Calculated properties

DD-PBE0 on HSE06 geometries gives a scandium-for-aluminum substitution in α-aluminium oxide in R-3c (charge -1, spin 1/2, about C1 symmetry, nucleus: O with 4 Al at 1.85 to 1.98 Å, 3.31 Å from the atom with the most spin) a ¹⁷O isotropic hyperfine coupling constant of -13.1 MHz, a ¹⁷O anisotropic HFCC A_aniso (A∥ = A_iso + 2A_aniso) of -1.10 MHz, a ¹⁷O quadrupole coupling constant of 2.31 MHz and a Voronoi atomic spin population ρ of 0.018 electrons. r2SCAN on r2SCAN+rVV10 geometries gives an F atom (bonded to 3 La of the surface; F-surface La 2.51 to 2.62 Å; one of 2 alike) of reacted hexafluorobutadiene (split into 3 × F (on La) and C4F3 (on La and O)) on clean (0001) surface of hexagonal La2O3 (adsorbed at a surface density of 0.83 × 10¹⁴ per cm²) (remark: other products may be lower) a ground-state q_Bader(F) of -0.82 e and a peak-to-peak variation of the initial-state fluorine 1s shift among like atoms of 0.11 eV. optB88-vdW//rev-vdW-DF2 gives the reaction Ta(CH3)3Cl2* → Ta(CH3)2Cl2* + CH3* on Al-terminated Al3Ta(110) precovered with 3.6 CH3CH(CH2)CH3 per nm² (surface cell area 1.4 nm²) (remark: the same calculation in rev-vdW-DF2 missed its lab check on clean surfaces' barriers; it binds differently on the clean surface; DFT didn't follow the whole path; the clean surface's value is doubtful) a coverage-induced shift of the transition-state energy from its clean-surface value, both relative to the gas phase of 0.76 eV. HSE06 gives vanadium (V, which isn't a vacancy) on Si's site next to a vacancy of Si in 4H-SiC in P63mc (4H polytype, charge -1, spin 1, on the hexagonal site of Si and the quasi-cubic site of Si, about Cs symmetry, nucleus: Si with 4 C at 1.84 to 1.90 Å, 1.84 Å from the atom with the most spin, mean of 2 alike) (remark: the isotropic part lacks core polarization) a ²⁹Si isotropic hyperfine coupling constant of 12.8 MHz and an anisotropic ²⁹Si hyperfine constant b (A∥ = a + 2b) of -0.43 MHz. rev-vdW-DF2 predicts that the band of the umbrella of CH3 bonded to C (one mode per cell) at the reacting site before the step Et* + H* → C2H6 (earlier: C2H6 dissociates at a bond to H) on bare Ru(0001) surface (cell area 1.0 nm²) (remark: not checked against measurements) has an out-of-plane IR intensity per cell of 0.5 km/mol. RPBE//rev-vdW-DF2 gives Cu(hfac)(vtms) adsorbed on Al-terminated θ-CuAl2(001) precovered with 13.7 H per nm² (1.83 nm² cell, hfac: hexafluoroacetylacetonate, vtms: vinyltrimethylsilane, SiC5H12) (remark: the same calculation in rev-vdW-DF2 missed its lab check on clean surfaces; the surface itself rearranges; the layer rearranges into a higher form than its reference, and a lower one may exist; it may split as it lands; may include a further rebuilding of the surface; it binds differently on the clean surface) an adsorption energy penalty vs. the clean surface (positive = weaker binding) of 1.14 eV. r2SCAN predicts that a platinum-for-nitrogen substitution in vanadium mononitride in P-6m2 (remark: not checked against measurements; may not be converged with the cell's size) has a Pt impurity formation energy, referenced to bulk Pt and N2 of 9.99 eV. HSE06 on r2SCAN geometries predicts that Sn_In at the In core of the 90° Shockley partial dislocation in indium(III) phosphide in F-43m (Burgers vector 1/6⟨112⟩, line along ⟨110⟩, glide plane (111), core structure: glide set, with the double-period reconstruction, one defect per 16.7 Å of line) (remark: the same calculation in r2SCAN missed its lab check in Si; includes the potential of a charged line, which depends on the cell) has an Eb to the dislocation (q = +1, Eb > 0 attractive) of 0.84 eV. r2SCAN+rVV10 + harmonic transition-state theory gives an O vacancy near the interface of amorphous SiO2 on monolayer MoS2 (4.5 Å into the amorphous SiO2 from interface 1, total charge 0, reaction: Si-Si + H2O → Si-OH + H-Si) (remark: one path at one site in one model; may include a change elsewhere in the stack; the reactants have a lower arrangement; only H's modes are counted; no tunnelling; not checked against measurements) a factor by which the forward reaction is faster with hydrogen than with deuterium at 125 °C of 4.3 and a factor by which the forward reaction is faster with hydrogen than with deuterium at 400 °C of 2.6. r2SCAN with half a core hole gives an O atom (neighbours Ga at 1.85 Å (which has 4 O), Ga at 1.95 Å (4 O), In at 2.19 Å (6 O), Zn at 2.29 Å (4 O)) in amorphous 2:1:1 indium-gallium-zinc oxide (defect-free, melt-quenched sample 8, broadened by 1 eV, energy scale aligned to the experimental peak of ZnO) (remark: such values missed their lab check; a learned potential made the glass) an O K-edge XANES onset energy at σ = 0.25 Mb of 532.52 eV, an intensity-weighted mean energy of the O K-edge absorption (528–548 eV) of 538.95 eV, a location of the 1st of 2 maxima in the O K-edge absorption cross-section of 534.8 eV and an O K-edge XAS peak position (peak 2 of 2) of 540.7 eV. ωB97M-V/SMD//B3LYP-D4 with no outer waters gives the aqueous conversion of [Zn(C6H8N3O2)(H2O)3]⁺ (octahedral, singlet, ligand bound by 1 amine N, 1 carboxyl O and 1 ring N, protonated at ring N) to [Zn(C6H8N3O2)(H2O)2]⁺ (square pyramidal, singlet, ligand bound by 1 amine N, 1 carboxyl O and 1 ring N, protonated at ring N) (balanced by liquid water; ligand, in any protonation state: L-histidinate) (remark: not checked against measurements) a ΔG⦵ at 25 °C of 2.7 kJ/mol. BEEF-vdW on rev-vdW-DF2 geometries predicts that an ordered monolayer of the carboxylic acid C5H10O2 (R-COOH → RCOO* + ½ H2, R = butyl) on bare θ-TaN(0001), ending in Ta (remark: not checked against measurements; the uncoated surface has a lower, rebuilt form; a small difference, which magnifies errors; at one density or more, a carboxylate has bent over, and binds through its carbon too) has an incremental reaction energy per added molecule (3.84 → 4.48 nm⁻², negative if exothermic) of -1.4 eV and an incremental reaction energy per added molecule (4.48 → 5.38 nm⁻², negative if exothermic) of -1.1 eV.